Relaxed structures from a DFT study of cyclo[CCHCHCHCHCH] adsorbed on Si/Ti-terminated Ti5Si3(0001)

They can include metastable forms and reference structures, such as a clean host or a free molecule. Learned potentials proposed many of the starting structures, and made any amorphous part.

A slab (C6H5Si36Ti54, net moment 0.8 μB), relaxed in rev-vdW-DF2 with the first 48 atoms held:
101
Lattice="12.894 0 0 -6.447 11.1665 0 0 0 25" pbc="T T F"
Si 6.447 0.807 6
Si 2.525 1.458 6
Si 10.369 1.458 6
Ti 0 1.858 6
Ti 4.838 2.793 6
Ti 8.056 2.793 6
Si 0 4.529 6
Si 3.922 5.18 6
Si 8.972 5.18 6
Ti 6.447 5.58 6
Ti -1.609 6.515 6
Ti 1.609 6.515 6
Si 6.447 8.251 6
Si -2.525 8.902 6
Si 2.525 8.902 6
Ti 0 9.303 6
Ti -4.838 10.237 6
Ti 4.838 10.237 6
Ti 4.298 0 7.276
Ti 8.596 0 7.276
Ti -2.149 3.722 7.276
Ti 2.149 3.722 7.276
Ti -4.298 7.444 7.276
Ti 4.298 7.444 7.276
Ti 1.609 0.929 8.552
Ti 11.285 0.929 8.552
Ti 6.447 1.864 8.552
Si 3.922 2.264 8.552
Si 8.972 2.264 8.552
Si 0 2.915 8.552
Ti 4.838 4.651 8.552
Ti 8.056 4.651 8.552
Ti 0 5.586 8.552
Si -2.525 5.987 8.552
Si 2.525 5.987 8.552
Si 6.447 6.637 8.552
Ti -1.609 8.373 8.552
Ti 1.609 8.373 8.552
Ti 6.447 9.308 8.552
Si -3.922 9.709 8.552
Si 3.922 9.709 8.552
Si 0 10.36 8.552
Ti 4.298 0 9.829
Ti 8.596 0 9.829
Ti -2.149 3.722 9.829
Ti 2.149 3.722 9.829
Ti -4.298 7.444 9.829
Ti 4.298 7.444 9.829
Ti 4.886 2.823 11.019
Ti 8.008 2.824 11.019
Ti 6.447 5.572 11.035
Si 2.582 1.48 11.143
Si 10.311 1.481 11.143
Ti 0 1.819 11.087
Si 0 4.496 11.075
Si 3.891 5.204 11.114
Si 9.002 5.204 11.113
Ti -1.571 6.525 11.081
Ti 1.57 6.526 11.079
Si 6.447 8.208 11.145
Si -2.54 8.9 11.063
Si 2.541 8.9 11.063
Ti 0 9.271 11.086
Ti -4.856 10.25 11.086
Ti 4.857 10.251 11.087
Si 6.447 0.773 11.202
Ti -2.105 3.745 12.523
Ti 2.104 3.744 12.524
Ti -4.241 7.464 12.546
Ti 4.242 7.465 12.546
Ti -2.138 11.044 12.529
Ti 2.139 11.045 12.53
Si 3.869 2.181 13.359
Si 9.025 2.181 13.36
Ti 1.572 0.905 13.475
Ti 11.32 0.906 13.475
Ti 4.978 4.576 13.467
Ti 7.916 4.577 13.469
Ti 0 5.556 13.471
Si 6.447 6.732 13.501
Ti 1.615 8.35 13.46
Ti -1.615 8.35 13.46
Ti 6.447 9.364 13.487
Si -0.001 2.87 13.716
Si -2.509 5.98 13.69
Si 2.511 5.979 13.687
Si -3.961 9.723 13.744
Si 3.962 9.724 13.744
Si 0 10.294 13.71
Ti 6.447 1.926 13.994
C 6.447 3.947 14.976
C 5.228 3.321 15.407
C 7.665 3.32 15.408
H 4.26 3.877 15.388
H 8.634 3.874 15.39
C 5.224 2.038 16.039
C 7.668 2.036 16.04
C 6.445 1.397 16.322
H 4.278 1.562 16.296
H 8.613 1.56 16.298
H 6.445 0.406 16.776

A slab (C6H5Si36Ti54, net moment 2.8 μB), relaxed in rev-vdW-DF2 with the first 48 atoms held:
101
Lattice="12.894 0 0 -6.447 11.1665 0 0 0 25" pbc="T T F"
Si 6.447 0.807 6
Si 2.525 1.458 6
Si 10.369 1.458 6
Ti 0 1.858 6
Ti 4.838 2.793 6
Ti 8.056 2.793 6
Si 0 4.529 6
Si 3.922 5.18 6
Si 8.972 5.18 6
Ti 6.447 5.58 6
Ti -1.609 6.515 6
Ti 1.609 6.515 6
Si 6.447 8.251 6
Si -2.525 8.902 6
Si 2.525 8.902 6
Ti 0 9.303 6
Ti -4.838 10.237 6
Ti 4.838 10.237 6
Ti 4.298 0 7.276
Ti 8.596 0 7.276
Ti -2.149 3.722 7.276
Ti 2.149 3.722 7.276
Ti -4.298 7.444 7.276
Ti 4.298 7.444 7.276
Ti 1.609 0.929 8.552
Ti 11.285 0.929 8.552
Ti 6.447 1.864 8.552
Si 3.922 2.264 8.552
Si 8.972 2.264 8.552
Si 0 2.915 8.552
Ti 4.838 4.651 8.552
Ti 8.056 4.651 8.552
Ti 0 5.586 8.552
Si -2.525 5.987 8.552
Si 2.525 5.987 8.552
Si 6.447 6.637 8.552
Ti -1.609 8.373 8.552
Ti 1.609 8.373 8.552
Ti 6.447 9.308 8.552
Si -3.922 9.709 8.552
Si 3.922 9.709 8.552
Si 0 10.36 8.552
Ti 4.298 0 9.829
Ti 8.596 0 9.829
Ti -2.149 3.722 9.829
Ti 2.149 3.722 9.829
Ti -4.298 7.444 9.829
Ti 4.298 7.444 9.829
Ti 0.008 1.798 11.038
Ti -4.886 10.274 11.037
Si 6.443 0.789 11.066
Si 2.561 1.478 11.077
Ti 4.871 2.813 11.086
Ti 8.026 2.812 11.074
Si -0.001 4.457 11.134
Si 3.904 5.186 11.067
Si 8.998 5.195 11.08
Ti 6.449 5.546 11.075
Ti -1.569 6.539 11.101
Ti 1.58 6.49 11.068
Si -2.588 8.937 11.135
Si 2.505 8.891 11.072
Ti -0.037 9.29 11.07
Ti 4.815 10.225 11.122
Si 10.338 1.47 11.156
Si 6.442 8.221 11.155
Ti 8.525 0.005 12.506
Ti 4.325 0.052 12.53
Ti 2.208 3.718 12.53
Ti 10.696 3.745 12.539
Ti 4.269 7.382 12.506
Ti 8.589 7.391 12.539
Ti 1.447 8.279 13.387
Ti 1.636 0.945 13.453
Ti 6.468 1.836 13.461
Si -0.004 2.962 13.511
Ti 8.049 4.647 13.46
Ti 4.825 4.684 13.46
Ti -0.009 5.594 13.484
Ti -1.609 8.364 13.487
Si -3.885 9.682 13.511
Ti 11.453 0.818 13.584
Ti 6.434 9.511 13.584
Si 3.983 2.299 13.711
Si 8.965 2.254 13.654
Si -2.501 6.001 13.726
Si 2.483 5.991 13.712
Si 6.435 6.636 13.658
Si 3.715 9.59 13.662
Si -0.017 10.32 13.715
C 4.644 10.127 15.166
C 0.434 0.252 15.373
H 1.39 0.804 15.559
C 10.958 0.312 15.738
C 5.748 9.336 15.738
C 12.148 1.007 15.85
C 6.945 10.019 15.851
H 9.991 0.7 16.063
H 5.6 8.304 16.064
H -0.637 1.975 16.342
H -5.056 9.631 16.344

A slab (C6H5Si36Ti54, net moment 1.7 μB), relaxed in rev-vdW-DF2 with the first 48 atoms held:
101
Lattice="12.894 0 0 -6.447 11.1665 0 0 0 25" pbc="T T F"
Si 6.447 0.807 6
Si 2.525 1.458 6
Si 10.369 1.458 6
Ti 0 1.858 6
Ti 4.838 2.793 6
Ti 8.056 2.793 6
Si 0 4.529 6
Si 3.922 5.18 6
Si 8.972 5.18 6
Ti 6.447 5.58 6
Ti -1.609 6.515 6
Ti 1.609 6.515 6
Si 6.447 8.251 6
Si -2.525 8.902 6
Si 2.525 8.902 6
Ti 0 9.303 6
Ti -4.838 10.237 6
Ti 4.838 10.237 6
Ti 4.298 0 7.276
Ti 8.596 0 7.276
Ti -2.149 3.722 7.276
Ti 2.149 3.722 7.276
Ti -4.298 7.444 7.276
Ti 4.298 7.444 7.276
Ti 1.609 0.929 8.552
Ti 11.285 0.929 8.552
Ti 6.447 1.864 8.552
Si 3.922 2.264 8.552
Si 8.972 2.264 8.552
Si 0 2.915 8.552
Ti 4.838 4.651 8.552
Ti 8.056 4.651 8.552
Ti 0 5.586 8.552
Si -2.525 5.987 8.552
Si 2.525 5.987 8.552
Si 6.447 6.637 8.552
Ti -1.609 8.373 8.552
Ti 1.609 8.373 8.552
Ti 6.447 9.308 8.552
Si -3.922 9.709 8.552
Si 3.922 9.709 8.552
Si 0 10.36 8.552
Ti 4.298 0 9.829
Ti 8.596 0 9.829
Ti -2.149 3.722 9.829
Ti 2.149 3.722 9.829
Ti -4.298 7.444 9.829
Ti 4.298 7.444 9.829
Ti -1.589 6.523 11.024
Ti 1.565 6.543 11.028
Ti 0.007 9.269 11.031
Si 6.451 0.748 11.149
Si 2.55 1.462 11.073
Si 10.359 1.459 11.056
Ti 0.007 1.823 11.08
Ti 4.867 2.804 11.086
Ti 8.033 2.802 11.097
Si 3.869 5.207 11.14
Si 9.017 5.202 11.137
Ti 6.444 5.553 11.088
Si 6.452 8.229 11.062
Si -2.558 8.916 11.106
Si 2.562 8.927 11.117
Ti 4.878 10.249 11.079
Ti -4.869 10.253 11.08
Si -0.002 4.494 11.178
Ti 8.676 0.034 12.543
Ti 2.146 3.636 12.528
Ti 10.739 3.616 12.525
Ti 4.376 7.476 12.526
Ti 8.542 7.481 12.528
Ti -2.199 11.162 12.546
Si -2.6 5.915 13.434
Si 2.611 5.927 13.396
Ti 1.632 0.932 13.47
Ti 11.279 0.933 13.46
Ti 6.448 1.893 13.493
Ti 4.891 4.614 13.464
Ti 8.013 4.625 13.476
Ti -1.523 8.288 13.5
Ti 1.575 8.333 13.52
Ti 6.455 9.28 13.463
Si 0.022 10.45 13.471
Si 3.961 2.27 13.721
Si 0.001 2.88 13.679
Ti 0.022 5.727 13.699
Si 6.452 6.588 13.741
Si -3.955 9.716 13.701
Si 3.963 9.72 13.692
Si 8.928 2.285 13.762
C 0.055 7.863 14.858
C 1.036 6.907 15.408
H 2.076 7.177 15.67
C -1.182 8.036 15.675
C -0.953 5.63 16.025
C 0.463 5.727 15.959
C -1.738 6.829 16.086
H -1.475 8.991 16.127
H -1.403 4.687 16.336
H 1.09 4.921 16.347
H -2.713 6.796 16.583

A slab (C6H5Si36Ti54, net moment 1.7 μB), relaxed in rev-vdW-DF2 with the first 48 atoms held:
101
Lattice="12.894 0 0 -6.447 11.1665 0 0 0 25" pbc="T T F"
Si 6.447 0.807 6
Si 2.525 1.458 6
Si 10.369 1.458 6
Ti 0 1.858 6
Ti 4.838 2.793 6
Ti 8.056 2.793 6
Si 0 4.529 6
Si 3.922 5.18 6
Si 8.972 5.18 6
Ti 6.447 5.58 6
Ti -1.609 6.515 6
Ti 1.609 6.515 6
Si 6.447 8.251 6
Si -2.525 8.902 6
Si 2.525 8.902 6
Ti 0 9.303 6
Ti -4.838 10.237 6
Ti 4.838 10.237 6
Ti 4.298 0 7.276
Ti 8.596 0 7.276
Ti -2.149 3.722 7.276
Ti 2.149 3.722 7.276
Ti -4.298 7.444 7.276
Ti 4.298 7.444 7.276
Ti 1.609 0.929 8.552
Ti 11.285 0.929 8.552
Ti 6.447 1.864 8.552
Si 3.922 2.264 8.552
Si 8.972 2.264 8.552
Si 0 2.915 8.552
Ti 4.838 4.651 8.552
Ti 8.056 4.651 8.552
Ti 0 5.586 8.552
Si -2.525 5.987 8.552
Si 2.525 5.987 8.552
Si 6.447 6.637 8.552
Ti -1.609 8.373 8.552
Ti 1.609 8.373 8.552
Ti 6.447 9.308 8.552
Si -3.922 9.709 8.552
Si 3.922 9.709 8.552
Si 0 10.36 8.552
Ti 4.298 0 9.829
Ti 8.596 0 9.829
Ti -2.149 3.722 9.829
Ti 2.149 3.722 9.829
Ti -4.298 7.444 9.829
Ti 4.298 7.444 9.829
Ti -1.593 6.529 11.025
Ti 1.583 6.538 11.031
Ti 0.002 9.25 11.028
Si 6.444 0.748 11.14
Si 2.541 1.477 11.073
Si 10.351 1.473 11.062
Ti -0.003 1.824 11.081
Ti 4.862 2.813 11.086
Ti 8.031 2.804 11.085
Si -0.005 4.494 11.105
Si 3.873 5.213 11.149
Si 9.014 5.207 11.137
Ti 6.442 5.555 11.097
Si 6.443 8.242 11.056
Si 2.565 8.922 11.117
Ti -4.865 10.262 11.078
Ti 4.868 10.266 11.079
Si -2.557 8.919 11.181
Ti 4.223 0.043 12.528
Ti 8.662 0.05 12.526
Ti 2.118 3.681 12.546
Ti 10.753 3.657 12.528
Ti 4.368 7.496 12.544
Ti 8.499 7.489 12.526
Si -2.625 5.956 13.434
Si -0.009 10.463 13.397
Ti 1.623 0.945 13.469
Ti 11.263 0.951 13.463
Ti 6.441 1.931 13.464
Ti 4.862 4.638 13.493
Ti 8.011 4.626 13.475
Ti -0.031 5.704 13.499
Si 2.615 5.96 13.472
Ti 1.556 8.363 13.52
Ti 6.448 9.302 13.46
Si 3.945 2.296 13.722
Si 8.932 2.293 13.737
Si -0.009 2.881 13.704
Ti -1.476 8.322 13.701
Si -3.95 9.726 13.675
Si 3.953 9.739 13.693
Si 6.442 6.588 13.764
C 0.389 7.282 14.858
C 0.054 8.609 15.41
C -0.08 6.123 15.674
H 0.809 9.374 15.671
C -2.048 7.526 16.027
C -1.254 8.703 15.962
H 0.6 5.392 16.127
C -1.404 6.246 16.085
H -3.089 7.608 16.339
H -1.639 9.649 16.351
H -1.92 5.417 16.581
